DFT results

* reaction Rh(MeCp)(chd)* → Rh(cyclo[CH2CHCHCHCHCH])(MeCp)* + H* on Rh(211), chd: 1,3-cyclohexadiene: RPBE//rev-vdW-DF2 (remark: DFT didn't follow the whole path) Ea from the adsorbed reactant 0.03 eV, transition-state energy referenced to the vapour-phase reactant -0.04 eV
* BH₃ on the hydroxylated (001) facet of anatase-phase TiO₂ carrying 4.7 terminal OH groups per nm², undissociated, 0.78 molecules/nm²: r2SCAN+rVV10 (remark: not checked against measurements; the real surface's reconstruction is left out; counts from the monomer, though the vapour can be largely dimers; at best metastable, as a reacted form is lower in r2SCAN+rVV10) binding energy to the surface (negative if bound) -1.26 eV
* bimolecular gas-phase insertion step SiCl₂ + AlF₃ → Al(SiCl₂F)F₂: PBE0-D3(BJ)//ωB97X-D3(BJ) ΔH of reaction at 298 K -121.7 kJ mol⁻¹
* a parallel bilayer of MoS2 in AbA AbA stacking, at +1% biaxial strain, sites lettered from the bottom, anions in capitals: LDA (remark: not checked against measurements) ΔE relative to AbA BcB stacking 73.04 meV per unit cell, interlayer spacing d (between the facing atomic planes) 3.653 Å
* (0001) surface of GaN, hydrogen-terminated away from the reaction site, reaction GaCH3(g) + NH2* → NH(GaH(CH3))* (insertion in a surface bond) at a surface Ga atom, θ(H) = 3/4, H adsorbed on a neighbouring Ga atom, in-plane cell area 1.05 nm²: ωB97M-V//r2SCAN+rVV10 (remark: not checked against measurements; the surface rearranged as it relaxed) binding energy before reaction (negative if bound) -2.85 eV, energy of the product relative to the separated reactants -1.90 eV
* α-cristobalite SiO₂(101) with a surface NH₂ density of 4.9 nm⁻², band of the Si-N stretch of NH bonded to Hf and Si (mixed with the motion of the slab's own bonds; bend of NH bonded to Hf and Si; one mode per cell) at the reacting site after the step N-H* + Hf(NEtMe)4 → N-Hf(NEtMe)3* + HNEtMe, 1.6 nm² surface cell: PBEsol (remark: such values missed their lab check in r2SCAN+rVV10; one of several forms of this termination; the product may have lower forms) harm. freq. 911 1/cm
* acid dissociation [Cd(C₃H₄N₂)(H₂O)₅]²⁺ ⇌ [Cd(C₃H₃N₂)(H₂O)₅]⁺ + H⁺ in water, ligand, in any protonation state: pyrazole: PBE0-D3(BJ)/SMD//B3LYP-D4 with 12 explicit outer waters (remark: the same calculation in ωB97M-V/SMD missed its lab check; the method's mean absolute error on like measurements is 2.2 log units) pKa value at 25 °C 9.3
* wurtzite GaN alloyed with Y at 25% of the cation sites, fully relaxed, single Ga₃₆Y₁₂N₄₈ SQS: LDA (remark: not checked against measurements) static dielectric tensor component ε11 = ε22 at constant strain (3 ∥ c) 11.37, ε33^S (static) 14.09
* the gas-phase dissociative ionization e⁻ + PH2Ph → PHPh + H⁺ + 2 e⁻: ωB97M-V//ωB97X-D3(BJ) (remark: not checked against measurements) thermochemical threshold at 0 K 16.72 eV
* SiH₃ adsorbed on a NiSi(111) surface terminated by nickel and silicon and already carrying 1.3 cyclopentadienyl ligands per square nanometer, supercell area of 1.54 nm²: optB88-vdW//rev-vdW-DF2 (remark: the same calculation in rev-vdW-DF2 missed its lab check on clean surfaces; the clean surface's cell may differ in width) change in adsorbate binding energy from the clean surface (positive = weakened, negative = strengthened) -0.05 eV
* Cl_i in a-In-Ga-O (In:Ga = 1:1), charge -1, as a chloride ion, with Cl bonded to Ga at 2.52 Å, In at 2.70 Å, In at 2.80 Å: r2SCAN (remark: a learned potential made the glass) ω_max of the defect (harmonic, host fixed) 248 1/cm, Bader partial charge on that chlorine -0.69 e
* surface reaction EtCpH(ads) → EtCp(ads) + H(ads) on Co(0001), EtCpH: 1-ethylcyclopentadiene: RPBE//rev-vdW-DF2 transition-state energy referenced to the vapour-phase reactant 0.42 eV
* diamond cubic silicon (No. 227), complex formed by a substitutional Al atom and a substitutional Ga atom, energetically preferred configuration in each charge state: DD-r2SCAN (remark: the pair may not be bound) (-2/-1) CTL above the VBM 0.93 eV, pressure derivative of the (-1/-2) level position above the valence-band maximum -4 meV/GPa, pressure coefficient of EC − ε(-1/-2) -13 meV/GPa
* the reaction H2O* + I* → HI* + OH* on Al-terminated Al3Ta(110): rev-vdW-DF2 (remark: this method missed its lab check; a lower minimum lies just before the saddle) Ea relative to separately adsorbed reactants 0.55 eV
* monoclinic hafnium dioxide (No. 14), Hg on the Hf site, spin magnetic moments of 0 and 1 μB in charge states +2 and +1, respectively: HISS + one-dimensional multiphonon theory with HSE06 coupling (remark: the host also self-traps holes; such values missed their lab check badly, and real capture can be far faster) hole capture cross-section σp at 300 K via direct multiphonon emission, defect charge q = +1 before capture 6.4e-18 cm²
* an isolated pair of neutral Mg and Zr atoms, lowest electronic state found, spin-unrestricted: scalar-relativistic r2SCAN mean-square total spin ⟨S²⟩ at a distance of 0.5 Å 2.02, mean-square total spin ⟨S²⟩ at a distance of 0.6 Å 0.00, mean-square total spin ⟨S²⟩ at a distance of 0.7 Å 0.00, mean-square total spin ⟨S²⟩ at a distance of 0.8 Å 0.00, mean-square total spin ⟨S²⟩ at a distance of 0.9 Å 0.00, mean-square total spin ⟨S²⟩ at a distance of 1 Å 6.15
* gas-phase dissociative ionization e⁻ + SnMe3(O2CH) → SnMe3 + O2CH⁺ (rearranged) + 2 e⁻: B2GP-PLYP-D3(BJ)//ωB97X-D3(BJ) (remark: not checked against measurements) thermochemical threshold at 0 K 11.79 eV
* BN (F-43m), C on B's site next to a vacancy of B, in its lowest form at each charge: HSE06 (remark: not checked against measurements) (-2/-1) CTL above the VBM 2.95 eV, pressure derivative of the (-1/-2) level position above the valence-band maximum 6 meV/GPa, pressure coefficient of EC − ε(-1/-2) -3 meV/GPa
* reaction Mo(CH2CHCH2)(Cp)* → Mo(Cp)* + CH2CHCH2* on Mo(110): harmonic transition-state theory on optB88-vdW//rev-vdW-DF2 (remark: the same calculation in rev-vdW-DF2 missed its lab check on barriers) decadic logarithm of the forward rate coefficient in s⁻¹ at 200 °C 7.7, decadic logarithm of the forward rate coefficient in s⁻¹ at 300 °C 8.7, decadic logarithm of the forward rate coefficient in s⁻¹ at 400 °C 9.3, log₁₀(k_−1/s⁻¹), reverse step, per site with θ = 1 for each reacting adsorbate, T = 300 °C 6.9
* polar orthorhombic (Pca21) ZrO2 with Ba on 3.12% of the cation sites and compensating vacancies on 1.56% of the O sites, (001) film at -1% biaxial strain, one quasi-random Zr31BaO63 cell: r2SCAN+rVV10 (remark: not checked against measurements) lattice parameter a 5.238 Å, unit-cell parameter b 5.012 Å, cell length c 5.143 Å
* gaseous SiH(OSiH3), name: hydrido(siloxo)silicon: r2SCAN-D4//ωB97X-D3(BJ) (remark: not checked against measurements) vertical ionization potential 8.74 eV, first adiabatic ionization energy 8.14 eV, vertical electron affinity 0.68 eV, adiabatic electron affinity EA_ad 0.95 eV, anion VDE 1.16 eV
* VOCl⁺ → O⁺ + VCl in the gas phase: ωB97M-V//ωB97X-D3(BJ) (remark: not checked against measurements) ΔE_diss(0 K) 11.18 eV
* Al on Ti's site in amorphous TiN, mean over sites: PBEsol on r2SCAN geometries (remark: not checked against measurements; a learned potential made the glass) formation energy of the substitutional atom, bulk Al and Ti references 1.56 eV
* BaIr2P2 (I4/mmm), r2SCAN structure: LAK + Boltzmann transport with a constant mean free path (remark: not checked against measurements) orbital contribution to the transverse MR ratio (3-axis avg., B·λ = 100 T·nm) 0.70 %, orbital contribution to the transverse MR ratio (3-axis avg., B·λ = 1000 T·nm) 25 %, orbital Δρ/ρ (B ∥ I, three-axis average, Bℓ = 100 T nm) 0.28 %, orbital Δρ/ρ (B ∥ I, three-axis average, Bℓ = 1000 T nm) 11 %